{"formula": "WMo3O12", "case": "free-standing 2D crystal, in-plane uniaxial ε = +0.5%, ⊥ shortest lattice translation", "xc": "rev-vdW-DF2", "remark": "doubtful", "work function Φ [eV]": 8.20}
{"formula": "YTe2I2", "case": "free-standing 2D crystal", "xc": "DFT (r2SCAN)", "calculated minimum direct band gap [eV]": 1.380}
{"formula": "hexagonal BN", "sg": "P63/mmc", "case": "relaxed from the NiAs structure type", "xc": "GW (G₀W₀@PBE)", "calculated band gap [eV]": 1.96, "lab value": "BN (hexagonal, P63/mmc): band gap = 5.96 eV (indirect)"}
{"formula": "monoclinic InGa2Al3N6", "sg": "Pm", "xc": "MACE-MPA-0 (machine-learned potential)", "remark": "without LO-TO splitting", "highest phonon wavenumber at q = 0 (without LO–TO splitting) [cm^-1]": 746}
{"formula": "tetragonal IrCo4Si10", "sg": "I4/mmm", "xc": "GFN1-xTB (tight binding)", "C44 [GPa]": 51.33}
{"formula": "BaSr2Nb3O9", "sg": "P4/mmm", "xc": "DFT (PBEsol)", "calculated density [g/cm3]": 6.174, "average distance from each atom to its closest neighbor [Å]": 2.178, "lattice parameter a [Å]": 4.040, "c-axis length [Å]": 12.12, "average Nb-site bond length (6 nearest neighbors) [Å]": 2.020}
{"formula": "MoSSe", "case": "free-standing 2D crystal, both in-plane lattice constants changed by +3%", "xc": "DFT (PBEsol)", "lowest q = 0 optical phonon frequency ν_opt (minus sign if imaginary) [cm^-1]": 122.0}
{"formula": "hexagonal TaWAs2Cl2", "sg": "P-6m2", "case": "external pressure of 2 GPa", "xc": "PBE+D3(BJ)", "density of electronic states g(E) within roughly 0.2 eV on either side of the Fermi level [states/eV per atom]": 0.518}
{"formula": "AlSb", "sg": "F-43m", "case": "+3% biaxial strain in the (001) plane, other dimensions held", "xc": "PW91", "harmonic average of the effective mass of holes over crystal directions [m_0]": 0.133, "lab value": "unstrained AlSb (zincblende, F-43m): hole mass = 0.4 m_e (300 K)"}
{"formula": "cubic Ge3N4", "sg": "I-43d", "case": "(110)-plane biaxial strain: -1.5%", "xc": "DFT (PBE)", "half-trace of the in-plane stress tensor (compression negative) [GPa]": -6.066}
{"formula": "rhombohedral V2Mo2O11", "sg": "R-3m", "xc": "MACE-MPA-0+D3(BJ) (machine-learned potential)", "remark": "without LO-TO splitting", "highest phonon wavenumber at q = 0 (without LO–TO splitting) [cm^-1]": 941}
{"formula": "trigonal HfSnSSe3", "sg": "P3m1", "case": "under biaxial strain of +3% in the (0001) plane, other dimensions fixed", "xc": "DFT (PBE)", "calculated band gap [eV]": 0.56}